Calculated properties

Task: estimate the r2SCAN result for ZnCr2F6 [P21/c].
Answer: density 4.22 g/cm³, energy above competing phases 117 meV/atom and cohesive energy 4.17 eV/atom